1. Cu8Ti3 (space group C2/m, no. 12): TM (remark: doubtful: it includes the strain energy of another functional's geometry) ΔH_f -0.04 eV atom⁻¹
2. Ti2Fe2Rh2SiAl (space group P-4m2, no. 115): AM05 (remark: doubtful: it includes the strain energy of another functional's geometry) ΔH_f -0.80 eV atom⁻¹
3. CoRuAg14 (space group Cmmm, no. 65): DFT-r2SCAN (remark: doubtful: it includes the strain energy of another functional's geometry) ΔH_f 0.21 eV atom⁻¹
4. cubic SrCl2: rev-vdW-DF2 ΔH_f -2.71 eV atom⁻¹; vs observed: formation enthalpy -828.9 kJ/mol (cubic, 298 K)
5. NaIBr2 (space group R-3m, no. 166): DFT-HSE06 ΔH_f -0.95 eV atom⁻¹
6. Sn3STe2 (space group Cm, no. 8): r²SCAN+rVV10 ΔH_f -0.34 eV atom⁻¹
7. Fe2Co3Al (space group P-3m1, no. 164): DFT-r2SCAN (remark: doubtful: it includes the strain energy of another functional's geometry) ΔH_f -0.36 eV atom⁻¹
8. Hf3Ni4Zn2 (space group C2/m, no. 12): DFT-r2SCAN ΔH_f -0.37 eV atom⁻¹
9. V5Te2 (space group I4/mmm, no. 139): vdW-DF3-opt1 ΔH_f -0.10 eV atom⁻¹
10. KCaTa2O6 (space group Cmmm): DFT (LDA) (remark: doubtful: it includes the strain energy of another functional's geometry) ΔH_f -3.26 eV atom⁻¹
11. BaBi2O4 (space group R-3m): r²SCAN+D3(BJ) ΔH_f -1.81 eV atom⁻¹
12. TiNiB (space group P-3m1, no. 164): DFT-PBEsol ΔH_f -0.49 eV atom⁻¹
13. HfTiNbSn (space group P4mm, no. 99): PBEsol+SOC ΔH_f -0.30 eV atom⁻¹
14. AgInZnGeTe4 (space group I-4, no. 82): DFT (LDA) (remark: doubtful: it includes the strain energy of another functional's geometry) ΔH_f -0.04 eV atom⁻¹
15. La2MnFeO6 (space group R-3, no. 148): SCAN (remark: doubtful: it includes the strain energy of another functional's geometry) ΔH_f -2.98 eV atom⁻¹
16. K3Ag3As2 (space group R-3m, no. 166): SCAN (remark: doubtful: it includes the strain energy of another functional's geometry) ΔH_f -0.44 eV atom⁻¹
17. Ni2GeS4 (space group Fd-3m): DFT-HSE06 (remark: doubtful: the run may have ended in a false, metastable or unconverged electronic or spin state) ΔH_f -0.22 eV atom⁻¹
18. Cu3Ni2AgIn2 (space group R3m, no. 160): DFT-PBEsol ΔH_f 0.06 eV atom⁻¹
19. FrRbMnF5 (space group Pmmm, no. 47): DFT-HSE06 ΔH_f -2.87 eV atom⁻¹
20. Na2N2F (space group C2/m, no. 12): DFT (LDA) (remark: doubtful: it includes the strain energy of another functional's geometry) ΔH_f -1.26 eV atom⁻¹
21. Pb2Zn2S3Se (space group R3m): DFT-r2SCAN (remark: doubtful: it includes the strain energy of another functional's geometry) ΔH_f -0.59 eV atom⁻¹
22. Ti5Ta (space group P-62m, no. 189): DFT (LDA) (remark: doubtful: it includes the strain energy of another functional's geometry) ΔH_f 0.09 eV atom⁻¹
23. PbCuSbTe3 (space group P21/m, no. 11): DFT-PBEsol ΔH_f -0.14 eV atom⁻¹
24. MgCo2F6 (space group P-31m, no. 162): DFT-PBEsol ΔH_f -2.22 eV atom⁻¹